DFT results

1. Ag impurity in the Σ17 (410)/[001] symmetrical tilt grain boundary of fcc Cu, solute coverage of one atom per 0.79 nm²: RPBE (remark: only its sign in r2SCAN was checked against measurements) free-surface minus interface segregation energy per solute atom (Rice-Wang, negative = embrittling), with the most stable site on either fracture surface -0.03 eV
2. interstitial N at the Σ5 (310)[001] symmetric tilt grain boundary in θ-CuAl2, solute coverage of one atom per 0.91 nm²: PBEsol (remark: not checked against measurements) ΔW_sep per solute atom (Rice-Wang), as-cleaved solute site, negative for embrittlement -0.29 eV
3. fcc Al symmetric tilt Σ5 (210)/[001] GB with Ga solute, solute coverage of one atom per 0.89 nm²: r2SCAN (remark: only its sign was checked against measurements) free-surface minus interface segregation energy per solute atom (Rice-Wang, negative = embrittling), with the most stable site on either fracture surface -0.27 eV, W_sep(segregated) − W_sep(clean), solute at the lowest-energy site on either fracture surface -0.05 J/m²
4. S solute at the Σ11 (113)/[11̄0] symmetrical tilt grain boundary of bcc Mo, solute coverage of one atom per 0.99 nm²: RPBE (remark: only its sign in r2SCAN was checked against measurements) free-surface minus interface segregation energy per solute atom (Rice-Wang, negative = embrittling), with the most stable site on either fracture surface -2.02 eV
5. O at the coincidence interface of Rh(111) with N-terminated WC-type TaN(0001), one solute atom per 1.00 nm², matched at 16:13 surface cells, rotated by 13.9°, TaN strained by 1.5% and 1.5%: PBEsol (remark: the same calculation in r2SCAN missed its lab check; an idealized interface, with no sites tried inside the TaN; the fracture surfaces are metastable) ΔW_sep per solute atom (Rice-Wang), solute on the TaN fracture surface, negative for embrittlement -3.38 eV
6. antimony at the coincidence-lattice interface of copper (111) with the (0001) face of β-phase Si₃N₄, A = 0.50 nm² per solute, coincidence lattice of 9:1 surface meshes, azimuthal rotation 0°, Si₃N₄ strained by -0.3% and -0.3%: r2SCAN (remark: this method missed its lab check; an idealized interface, with no sites tried inside the Si3N4; the conductor would break within itself first; the fracture surfaces are metastable) solute-induced change in the work of separation per solute atom in the Rice-Wang model, solute on the Cu side after fracture (negative = embrittling) -1.64 eV, areal change in interface separation energy caused by the solute, solute left on the Cu surface -0.53 J/m²
7. Ti at the Σ13 (314̄0)[0001] symmetric tilt grain boundary in hcp Ru, solute coverage of one atom per 0.83 nm²: RPBE (remark: only its sign in r2SCAN was checked against measurements; the host has moments that may be an artifact) free-surface minus interface segregation energy per solute atom (Rice-Wang, negative = embrittling), with the most stable site on either fracture surface -0.02 eV
8. interstitial fluorine impurity at the Σ5 (310)[001] symmetric tilt grain boundary of CsCl-type NiAl, solute coverage of one atom per 0.78 nm²: PBEsol (remark: not checked against measurements) ΔW_sep per solute atom (Rice-Wang), as-cleaved solute site, negative for embrittlement -2.07 eV